DFT results

Formula; Space group; System; Theory; Remark; γ_surf [J m-2]
In5NiRh4; P4/mmm, no. 123; (110)-oriented surface, 6.6-Å-thick slab; HSEsol; doubtful: it includes the strain energy of another functional's geometry; 1.47
MnAg3S4; I-42m; (100) surface, 11.2 Å film; PBEsol; -; 0.42
AlAgLa4; P4/mmm, no. 123; (110)-oriented surface, 5.4-Å-thick slab; vdW-DF-cx; doubtful: it includes the strain energy of another functional's geometry; 1.03
Ga3ZnCa; I-4m2, no. 119; (100)-oriented surface, 8.3-Å-thick slab; HSE06; doubtful: it includes the strain energy of another functional's geometry; 0.91
TlLu2F7; Cmmm, no. 65; (100)-oriented surface, 13.7-Å-thick slab; HSE06; -; 0.37
Al2Pt2Ba; P4/nmm, no. 129; (100)-oriented surface, 4.4-Å-thick slab; r2SCAN+SOC; -; 0.85
Sn2BaCs2S4; C2/m, no. 12; (010)-oriented surface, 8.3-Å-thick slab; r2SCAN+SOC; doubtful: it includes the strain energy of another functional's geometry; 0.20
PdPtZrSc; F-43m, no. 216; (110)-oriented surface, 4.6-Å-thick slab; r2SCAN+SOC; doubtful: it includes the strain energy of another functional's geometry; 1.29
Pd5Ag3; Fmmm; (110) surface, 4.5 Å film; EAM (force field); -; 1.26
Co6HfSi6; P6/mmm, no. 191; (10-11)-oriented surface, 11.0-Å-thick slab; HSE06; doubtful: it includes the strain energy of another functional's geometry; 2.35
CuBO2; I-42d; (110) surface, 15.2 Å film; r2SCAN+D3(BJ)-ATM; -; 0.72
InCoIrHf; F-43m, no. 216; (110)-oriented surface, 6.7-Å-thick slab; PBEsol; -; 1.86
Ni3FeP2; C2/c, no. 15; (110)-oriented surface, 13.5-Å-thick slab; PBEsol; -; 1.62
Zr6RuIn; R-3; (10-10) surface, 7.0 Å film; PBEsol; -; 1.76
Rh2Pt; Pnma; (100) surface, 10.8 Å film; AM05; doubtful: it includes the strain energy of another functional's geometry; 2.77
Sr2PdAuIn4; Amm2; (010) surface, 11.4 Å film; HSE06; doubtful: it includes the strain energy of another functional's geometry; 0.85
GaMn4C2As; P-6m2, no. 187; (11-20)-oriented surface, 5.8-Å-thick slab; PET-OMat-S (machine-learned potential); -; 1.61
MoYN3; Ama2, no. 40; (010)-oriented surface, 14.4-Å-thick slab; HSE06; -; 0.94
CoPTe; P213, no. 198; (001)-oriented surface, 8.6-Å-thick slab; LDA; doubtful: it includes the strain energy of another functional's geometry; 1.14
D019 PtCo3; -; (0001)-oriented surface, 6.1-Å-thick slab; r2SCAN+rVV10; -; 2.39
Tl3OAt; P63/mmc, no. 194; (10-10)-oriented surface, 12.4-Å-thick slab; PBEsol; -; 0.13
FePd3; R-3m; (11-20) surface, 5.4 Å film; PBEsol+SOC; doubtful: it includes the strain energy of another functional's geometry; 2.03
ordered Ga0.2Al0.8P0.2As0.8; Imm2, no. 44; (100)-oriented surface, 4.0-Å-thick slab; PBEsol; -; 0.67
TaNiCu; P-6m2; (11-20) surface, 4.1 Å film; PBEsol; -; 2.43